First-principles data

- tetragonal Ag2MgSiTe4 (#82): EV93 hole conductivity effective mass (directional harmonic mean) 0.398 mₑ